alpha-quartz SiO2 (P3221), Zr on Si's site next to interstitial Li, net spin 0 μB at charge +1 and 1 μB at charge 0 by DD-r2SCAN => transition level above valence band (+1/0) 7.70 eV, transition level below conduction band (+1/0) 2.88 eV
A-type La2O3, F_O–Zr_La complex, charge +1, spin 1/2, on the O site with 6 La at a mean 2.73 Å, about C1 symmetry, nucleus: O with 1 Zr at 2.14 Å and 3 La at 2.31 to 2.37 Å, 2.14 Å from the atom with the most spin by HSE (remark: the sign means little, as η is near 1) => quadrupole coupling eQVzz/h of ¹⁷O 1.15 MHz, field-gradient asymmetry η 0.99
sapphire (Al2O3), Ru_Al defect, charge 0, spin 1/2, about C3 symmetry, nucleus: Ru with 6 O at 2.00 to 2.03 Å, part of the defect and with the most spin by HSE (remark: transition-metal guests' couplings missed their lab check; the orbital term is left out, and may be large) => principal ¹⁰¹Ru hyperfine value (smallest in size) 6.48 MHz, principal ¹⁰¹Ru hyperfine value (middle in size) 110 MHz, principal ¹⁰¹Ru hyperfine value (largest in size) 110 MHz, core-polarization part of the isotropic ¹⁰¹Ru hyperfine coupling 21.4 MHz
bare monoclinic HfO2(-111), surface Hf atom (bonded to 6 O, and to C of the adsorbate; 1.1 Å below the adsorbate-free surface's top heavy atom) beside intact adsorbed CO, coverage 0.76 per nm² by r2SCAN ΔSCF on r2SCAN+rVV10 geometries (remark: its lab check passed, but had no case like this; its calibration, in a metal, may not carry over; less sure for a transition metal in a compound) => core-level Hf 4f7/2 binding energy (from the vacuum level of the adsorbate-free surface, calibrated to one measured line) 21.83 eV
bare (10-10) face of AlN, Cl atom (bonded to 2 Al of the surface) of the adsorbed product of the step TiCl4 → TiCl3* + Cl*, coverage = 1.08/nm2 by r2SCAN ΔSCF on r2SCAN+rVV10 geometries (remark: its lab check passed, but had no case like this; the product may have lower forms) => core-level Cl 2p3/2 binding energy (from the vacuum level of the adsorbate-free surface, calibrated to one measured line) 203.59 eV
Sb-substituted 2H-MoS2 (P63/mmc, 1% of S replaced, N_Sb = 3.7×10²⁰ cm⁻³), layered crystal in bulk form, neutral dopant superlattice, r2SCAN+rVV10 cell parameters of the undoped host, SOC excluded by TASK on r2SCAN+rVV10 geometries (remark: not checked against measurements) => Fermi level below the valence band edge (undoped host with as many holes in jellium) 0.252 eV
MgO (Fm-3m), Li on Mg's site next to N on O's site, charge +1, spin 1/2, about C1 symmetry by HSE (remark: this charge is never the stable one) => net spin on all the Li atoms 0.00 electrons, net spin on all the Mg atoms 0.06 electrons, net spin on all the N atoms 0.72 electrons, net spin on all the O atoms 0.23 electrons
the aqueous cleavage of the Ti-O bond of Ti(OH)3-OSi(OH)3 (a cluster model of a silicate of Ti) by H3PO4, 3 further explicit waters, etchant at 1 mol/L, a path on which the metal first binds the new group by ωB97M-V/C-PCM//B3LYP-D4 (remark: this method missed its lab check; the change with temperature is unreliable; the metal has fewer neighbors than in many solids, so may react far more easily than its film; the metal may hold too few waters; ωB97M-V's barriers on metals are below measured ones; forms with a further bridge, which can be much lower, were left out) => log10 of the Eyring rate per bond in s⁻¹ (80 °C, 1 mol/L of etchant) 5.4
elementary step SiH3CH3* → CH3* + SiH3* on the Si-terminated C54-TiSi2(111) slab bearing 4.4 CH3CH(CH3)O species per nm², 1.36 nm² of surface per periodic cell by r2SCAN+rVV10//rev-vdW-DF2 (remark: the same calculation in rev-vdW-DF2 missed its lab check on clean surfaces' barriers; the surface itself rearranges; the layer rearranges into a higher form than its reference, and a lower one may exist; an adsorbed state may be short-lived; the layer has a lower arrangement that the search missed; counts from the reactant's rearranged layer; the top may be too high, as its layer is in a higher form than the reactant's; the search may have missed a lower arrangement of the layer) => reverse activation barrier from the separately adsorbed products 1.19 eV
gaseous SnH3Cl, name: chlorotrihydridotin by binary-encounter-Bethe (BEB) theory on G0W0 levels//ωB97X-D3(BJ) (remark: not checked against measurements) => electron-impact ionization rate coefficient (Maxwellian electrons, kT = 2 eV) 1.9e-16 m³/s, electron-impact ionization rate coefficient (Maxwellian electrons, kT = 3 eV) 1.8e-15 m³/s, electron-impact ionization rate coefficient (Maxwellian electrons, kT = 5 eV) 1.3e-14 m³/s, electron-impact ionization rate coefficient (Maxwellian electrons, kT = 10 eV) 6.8e-14 m³/s
ClF3 on bare beta-Si3N4(0001), coverage 0.67 per nm², reacted: split into Cl (on N) and 3 × F (on Si), 3 Cl-F bonds opened by RPBE-D3//r2SCAN+rVV10 (remark: not checked against measurements; the surface is metastable, as it has a lower form) => reactive adsorption energy from the gas (negative if exothermic) -11.45 eV
N dangling bond (backed by three Ga) near the interface of HfO2 on GaN(0001), 1.2 Å into the GaN from interface 2, the N face, (000-1), of GaN against HfO2, total charge 0, reaction: N• + H2 → N-H + H by r2SCAN+rVV10 + transition-state theory with a kT/h prefactor (remark: one path at one site in one model; the released atom ends up bonded, not free; the products have a lower arrangement; not checked against measurements) => log10 of the zero-point-corrected reverse rate per second (at 125 °C) -11.8, log10 of the zero-point-corrected reverse rate per second (at 400 °C) -1.5
Si(111) with a full top-site H termination (one H per top Si atom) after adsorbing 5.2 HF per nm², simulation cell with a 1.15 nm² cross-section parallel to the surface by r2SCAN+rVV10 (remark: a rebuilt layer, which a real surface needn't reach; this method missed its lab check on level shifts) => shift of the vacuum level from the unmodified surface (against the potential deep in the slab) 0.92 eV
shorted parallel-plate capacitor made of (0001)-oriented WZ Al0.67Sc0.33N and (111)-oriented, titanium-terminated TiN electrodes, 8 cation planes thick, ordered alloy with zigzag chains of the rarer cation, rock-salt TiN strained to fit the film, abrupt single-domain model, with Al in place of all the outermost cations at its top interface, polarized toward the top interface, planes counted from the interface that the polarization points away from by r2SCAN+rVV10 (remark: not checked against measurements; the electrode is strained by up to 5.6%) => mean cation Bader charge in cation plane 1 2.15 e, mean cation Bader charge in cation plane 2 2.23 e, mean cation Bader charge in cation plane 3 2.23 e, mean cation Bader charge in cation plane 4 2.23 e, mean cation Bader charge in cation plane 5 2.22 e, mean cation Bader charge in cation plane 6 2.22 e
amorphous In-Ga oxide (In:Ga = 1:5), Ga atom (bonded to 4 O at 1.82 to 1.90 Å) (the 2nd highest in coupling of 3 such), defect-free, quenched sample 8 by r²SCAN (remark: such values missed their lab check; a learned potential made the glass) => quadrupole coupling C_Q of ⁷¹Ga 19.9 MHz, field-gradient asymmetry η 0.39
reaction MoO2(acac)2(g) + 7 CH3OH(g) → Mo(s) + 13/2 CO2(g) + 21/2 CH4(g), acac: acetylacetonate by CCSD(T) with measured sublimation enthalpies => reaction enthalpy at 298 K -7.25 eV